Q: What does DFT (r2SCAN) give for O_i–F_i in silicon (spin magnetic moments of 0 and 1 μB in charge states +1 and 0, respectively) (remark: one charge is never the lowest (negative U); such energies were too low in their lab check)?
A: The vertical photoionization energy (electron release from charge 0) is 0.51 eV and the vertical emission energy if radiative (hole capture at charge 0) is 0.26 eV.

Q: What does r2SCAN on HSE06 geometries give for O_i–P_C in 4H-silicon carbide (4H polytype, charge 0, spin 1/2, on the quasi-cubic site of C, about C1 symmetry, nucleus: P with 1 O at 1.56 Å and 3 Si at 2.11 to 2.14 Å, part of the defect, 2.91 Å from the atom with the most spin) (remark: this charge is never the stable one; probably depends on the cell's size; sensitive to the k-mesh)?
A: The net spin on the atom (in its Voronoi cell) is 0.055 electrons.

Q: What does DD-r2SCAN give for C_O in α-aluminium oxide (spin magnetic moments of 2 and 1 μB in charge states 0 and -1, respectively) (remark: from an extrapolated curve; such barriers missed their lab check, and real ones can be far lower)?
A: The classical capture barrier from the configuration-coordinate curves (hole capture at charge -1) is 2.13 eV.

Q: What does PBEsol on HSE06 geometries give for La on Zr's site next to Ti on Hf's site in HfZrO4 (Pc) (polar orthorhombic phase, Hf and Zr in alternate (001) planes, charge 0, spin 1/2, about C1 symmetry, nucleus: Hf with 7 O at 2.01 to 2.32 Å, 2.14 Å from the atom with the most spin) (remark: a lower, rearranged state exists)?
A: The net spin on the atom (in its Voronoi cell) is 0.000 electrons.

Task: estimate the rev-vdW-DF2 with HSE06 band edges result for vanadium (V, which isn't a vacancy) on Ti's site in cubic SrTiO3 (Pm-3m) (with the pure elements as reservoirs) (remark: not checked against measurements).
Answer: formation energy with Fermi level in mid gap 1.50 eV and most stable charge with Fermi level in mid gap 1 e

Q: What does HSE06-D3(BJ)//r2SCAN+rVV10 with a ωB97M-V cluster correction give for the reaction SnH3* + H* → SnH2* + H2(g) (elimination from an adsorbed fragment; the group's H leaves with the other site's H) at the two atoms of one dimer (Ge-SnH3 and Ge-H) on otherwise H-covered Ge(001)-2×1 (2.56 nm² cell) (remark: not checked against measurements; the path's product lies well above the lowest)?
A: The reverse barrier (from the adsorbed products) is 0.20 eV.

Q: What does DFT (r2SCAN) give for a suspended (100)-oriented film, 1.23 nm in thickness, of dinickel silicide (No. 62) (30 atomic planes thick, nickel outermost on each side, initially 0.63 Å from the nickel plane beneath, conduction along [010] at 300 K) (remark: not checked against measurements)?
A: The ballistic conductance per width (Fermi level shifted by -0.2 eV) is 10.6 G₀/nm, the ballistic conductance per width (Fermi level shifted by -0.1 eV) is 9.38 G₀/nm, the ballistic conductance per width (Fermi level shifted by +0.1 eV) is 6.99 G₀/nm and the ballistic conductance per width (Fermi level shifted by +0.2 eV) is 5.95 G₀/nm.

Task: estimate the DFT (r2SCAN) result for F_i–Sn_Ga in gallium(III) nitride (charge +1, C1 symmetry, local vibrational mode: the highest of 3, mostly of atoms other than the defect's F) (remark: may lie within the host's longitudinal optical band).
Answer: harmonic wavenumber 759 cm-1

Task: estimate the HSE06-D3(BJ) on r2SCAN+rVV10 geometries result for a bilayer of BiTeCl (Te-Bi-Cl from the bottom) on BiTeCl (Cl-Bi-Te from the bottom) in AcB BcA stacking (sites lettered from the bottom, anions in capitals) (remark: not checked against measurements; sensitive to the layer spacing, which this method didn't relax).
Answer: energy relative to AcB CaB stacking 177.38 meV per unit cell

Task: estimate the RPBE result for diffusion of P through the fcc Ir lattice (remark: the same calculation in r2SCAN missed its lab check).
Answer: energy of the substitutional P above the most stable state of P there 0.00 eV and energy of the pair of substitutional P and a vacancy on Ir sites above the most stable state of P there 0.66 eV

Q: What does DFT (PBEsol) give for interstitial Ar in rutile SnO2 (P42/mnm) (in the lowest form on its migration path) (remark: not checked against measurements)?
A: The lowest principal value of the elastic dipole (positive if it expands the crystal) (charge 0) is 10.4 eV, the middle principal value of the elastic dipole (positive if it expands the crystal) (charge 0) is 16.3 eV and the highest principal value of the elastic dipole (positive if it expands the crystal) (charge 0) is 16.3 eV.

Q: What does r2SCAN-D4/SMD//B3LYP-D4 give for OH⁻-mediated Si–Ge bond scission in the SiGe model cluster SiH2(GeH3)-GeH3 in water (with 4 extra explicit water molecules and 1 M etchant, via an associative route) (remark: this method missed its lab check)?
A: The Gibbs energy of the reactant complex relative to the separated reactants (25 °C) is 29.4 kJ/mol, the Gibbs energy of the first transition state relative to the separated reactants (Si-O forms, 25 °C) is 52.9 kJ/mol, the Gibbs energy of the first intermediate relative to the separated reactants (adduct, 25 °C) is 29.7 kJ/mol, the Gibbs energy of the second intermediate relative to the separated reactants (with the bond broken and a new group on the center, 25 °C) is 18.3 kJ/mol, the Gibbs energy of the third transition state relative to the separated reactants (H transfer, 25 °C) is 17.0 kJ/mol and the Gibbs energy of the product complex relative to the separated reactants (25 °C) is -55.7 kJ/mol.

Task: estimate the DFT (PBEsol) result for Zr diffusion along the coincidence interface of Rh(111) with O-terminated α-quartz SiO2(0001) (matched at 13:4 surface cells, rotated by 13.9°, SiO2 strained by -1.5% and -1.5%) (remark: the same calculation in r2SCAN missed its lab check; an idealized interface).
Answer: energy of the substitutional Zr above the most stable state of Zr there 0.00 eV

Task: estimate the r2SCAN+rVV10 result for the InP(110) surface carrying 1.4 adsorbed iodine atoms per nm², with no adsorbates beforehand (1.47 nm² surface cell).
Answer: mean Bader charge (added I bonded to 1 P) -0.16 e and mean I-P bond length (added I bonded to 1 P) 2.462 Å

Task: estimate the r2SCAN+rVV10 result for the band of the symmetric N-C stretch of CH3 bonded to N (mixed with the Si-O stretch of OH bonded to Si; Si-N stretch of N bonded to two C and Si; the lower in wavenumber of 2 such; one mode per cell) at the reacting site after the step O-H* + SiMe2(NMe2)2 → O-SiMe(NMe2)2* + CH4 on amorphous SiO2 with 4.1 OH per nm² (1.5 nm² cell) (remark: one small patch, and a learned potential made the glass; the product may have lower forms).
Answer: mean length of the stretching bonds 1.471 Å, Cartesian force constant between the bond's two atoms (along the bond) 18.5 eV/Å² and share of the named motion in the band 25 %

Q: What does spin-polarized r2SCAN+rVV10 on geometries relaxed without spin give for a shorted MIM structure with ruthenium-terminated RuAl(001) plates and a (001)-oriented P4mm KNbO3 insulator (film of 16 cation layers, bottom termination NbO2, top termination KO, CsCl-structure RuAl electrodes matched to the film lattice, ideal abrupt interfaces, single-domain, P directed away from the bottom interface) (remark: the same calculation in HSE06 missed its lab check; the electrode is strained by up to 5.8%; sensitive to the k-mesh; carriers spilled into the film in r2SCAN+rVV10, so barriers and fields reflect a pinned band edge, not the interface)?
A: The electron barrier (interface that the polarization points away from) is 0.44 eV, the electron barrier (interface that the polarization points toward) is -0.24 eV, the hole barrier (interface that the polarization points away from) is 1.53 eV and the hole barrier (interface that the polarization points toward) is 2.22 eV.

Task: estimate the r2SCAN+rVV10 result for one S atom on free-standing monolayer 1H-WS2 with one S vacancy in the upper face (at the penetration transition state) (remark: bonds of the sheet break open; the guest pulls one of the sheet's atoms from its place; changing places with one of the sheet's atoms may be far easier).
Answer: height above the sheet's mid-plane -0.07 Å, Bader charge of S -0.81 e, magnetic moment in the PAW sphere of S 0.00 μB, shortest distance from the guest S to the sheet's W 2.20 Å, largest displacement of an atom of the sheet 1.20 Å and deformation energy of the sheet 7.45 eV

Q: What does binary-encounter-Bethe (BEB) theory on G0W0 levels//ωB97X-D3(BJ) give for gaseous CH2FCHF (name: 1,2-difluoroethyl radical) (remark: this method missed its lab check)?
A: The peak total electron-impact ionization cross section is 7.03 Å².

Q: What does DFT (r2SCAN) give for zirconium mononitride (No. 225) (shear plane (111), shear direction [1-10], remaining stresses zero)?
A: The volume change (at 21% shear strain) is 3.2 %, the volume change (at 24.5% shear strain) is 4.5 %, the volume change (at 28% shear strain) is 5.9 % and the volume change (at 31.5% shear strain) is 7.7 %.

Q: What does DFT (r2SCAN) give for a Ga atom (bonded to 6 O; 3.47 Å from the defect) at an O vacancy with one H 2.9 Å away (charge -1; as H on metal; the missing O was bonded to 3 Ga; the metals nearest to the vacant site are Ga at 1.3 Å, Ga at 1.6 Å, Ga at 2.6 Å, Ga at 3.5 Å and Ga at 3.5 Å) in amorphous Ga2O3 (remark: such values missed their lab check; a learned potential made the glass; metals trap two of the electrons)?
A: The quadrupole coupling C_Q of ⁷¹Ga is -7.5 MHz and the field-gradient asymmetry η is 0.59.

Task: estimate the transition-state theory with Eckart tunneling on r2SCAN-D4//ωB97X-D3(BJ) result for the gas-phase ligand exchange Mo(CH2CHCH2)Cp(CO)2 + TiCl4 → MoCpCl(CO)2 + Ti(CH2CHCH2)Cl3 (remark: not checked against measurements).
Answer: log10 of the rate constant in cm³ molecule⁻¹ s⁻¹ (100 °C, high-pressure limit) -37.5, log10 of the rate constant in cm³ molecule⁻¹ s⁻¹ (200 °C, high-pressure limit) -32.7, log10 of the rate constant in cm³ molecule⁻¹ s⁻¹ (300 °C, high-pressure limit) -29.6 and log10 of the rate constant in cm³ molecule⁻¹ s⁻¹ (400 °C, high-pressure limit) -27.4

Task: estimate the r2SCAN+rVV10 result for a surface Ti atom (bonded to 5 N, and to F of the adsorbate; 0.1 Å below the adsorbate-free surface's top heavy atom) beside intact adsorbed CH3F on bare TiN(100) (coverage 0.86 per nm²).
Answer: shortest bond length Ti-N 2.03 Å, longest bond length Ti-N 2.12 Å and bond length Ti-F (to the adsorbate) 2.33 Å

Q: What does hybrid DFT (HSE06) give for V_Si with 4 H atoms added, near the interface of Si3N4 on Si(001) (z = 3.8 Å into Si, with z = 0 at interface 1) (remark: one site in one model; includes a wider rearrangement of the stack; not checked against measurements)?
A: The binding energy (positive if bound) relative to 4 separate atoms of interstitial H 8.5 Å into the Si (Fermi level at the VBM of Si) is 5.57 eV.

Q: What does DFT (r2SCAN) give for V_O–S_O in zinc(II) oxide (spin magnetic moments of 1 and 0 μB in charge states +1 and 0, respectively) (remark: one charge is never the lowest (negative U); this method missed its lab check)?
A: The transition level above valence band (+1/0) is 0.46 eV and the transition level below conduction band (+1/0) is 0.80 eV.

Task: estimate the r2SCAN ΔSCF on r2SCAN+rVV10 geometries result for a Cl atom (bonded to Mo, and to Pd of the surface; one of 2 alike) of intact adsorbed MoO2Cl2 on adsorbate-free Pd(111) (adsorbed at an areal density of 0.95/nm²) (remark: its lab check passed, but had no case like this; at best metastable, as a reacted form is lower).
Answer: core-level Cl 2p3/2 binding energy (from the Fermi level, calibrated to one measured line) 198.18 eV

Q: What does r2SCAN on r2SCAN+rVV10 geometries give for a surface Hf atom (bonded to 6 O, and to Cl of the adsorbate; 1.1 Å below the adsorbate-free surface's top heavy atom) beside the adsorbed product of the step O-H* + AlMe2Cl → O-AlMeCl* + CH4 on monoclinic HfO2(001) hydroxylated to 7.6 bridged OH groups/nm² (adsorbed at an areal density of 0.95/nm²) (remark: the product may have lower forms)?
A: The Bader charge of Hf (ground state) is 2.63 e and the Bader charge of Hf (with the core hole, counting its charge) is 2.77 e.

Q: What does harmonic transition-state theory on optB88-vdW//rev-vdW-DF2 give for the reaction SiH3Cl* → SiH3* + Cl* on Si-terminated IrSi(011) (axes b < a < c) precovered with 5.1 F per nm² (1.57 nm² cell) (remark: the same calculation in rev-vdW-DF2 missed its lab check on clean surfaces' barriers; it may split as it lands)?
A: The log10 of the forward rate constant in s⁻¹ (200 °C) is -7.0, the log10 of the forward rate constant in s⁻¹ (300 °C) is -3.7 and the log10 of the forward rate constant in s⁻¹ (400 °C) is -1.3.

Task: estimate the r2SCAN+rVV10//rev-vdW-DF2 result for the reaction CH2C(O)O* + O* → CHC(O)O* + OH* on Rh(100) (remark: not checked against measurements).
Answer: reaction energy (each species adsorbed separately) 0.24 eV

Q: What does DFT (r2SCAN) give for an In atom (with a share of the trapped electrons; neighbours O at 2.14, 2.15, 2.18 and 2.19 Å; nearest metal Ga at 2.68 Å; 1.75 Å from the defect) at an O vacancy (charge 0; the missing O was bonded to 1 In and 2 Ga; nearest metals Ga at 1.6 Å, In at 1.7 Å, Ga at 2.2 Å, Zn at 2.9 Å and In at 3.1 Å) in amorphous multicomponent oxide with In, Ga and Zn cations in a mole ratio of 2:3:1 (remark: not checked against measurements; a learned potential made the glass; with the core hole its sign may differ)?
A: The initial-state In 1s binding-energy shift (relative to its element's mean in the defect-free film) is 0.18 eV and the initial-state In 1s binding-energy shift (relative to the same atom without the defect) is 0.03 eV.

Task: estimate the DFT (r2SCAN) result for the (101) surface of TaAl3 (I4/mmm) (D022 structure, 17.5 Å slab, relaxed in the 1×1 cell, cut between atomic planes 0.87 Å apart, with Al outermost on both sides, on one of the slab's two faces, for the Ta atom 1.65 Å below the outermost atom) (remark: r2SCAN probably overstates the clean faces' magnetism).
Answer: outward displacement from the bulk site 0.01 Å, lateral displacement from the bulk site 0.00 Å, Bader charge -1.22 e, shortest Ta-Al distance 2.715 Å and atomic magnetic moment 0.06 μB

Task: estimate the PBEsol on rescaled r2SCAN geometries result for an added oxygen atom in amorphous Ti38B25N37 (in one cell, at the highest saddle of the easiest endless path, with nearby atoms B 1.49, B 1.69, B 1.73, Ti 2.04, Ti 2.61 Å away, without zero-point energy) (remark: not checked against measurements; a site's energy may be too low, if the glass itself settled; a most stable site has a host atom moved to another place, and a lower one may have been missed; for H in metallic glasses such barriers are mostly above the measured ones; a learned potential made the glass).
Answer: activation energy of diffusion 3.31 eV

Q: What does HSE06-D3(BJ)//r2SCAN+rVV10 give for the reaction Hf(hfac)4* → Hf vacancy + Hf(hfac)4(g) at a top Hf atom (originally bonded to 6 F) on (-111) surface of HfF4 (1.78 nm² surface cell) (remark: not checked against measurements; a state may be metastable)?
A: The desorption energy of the etch product is 1.10 eV.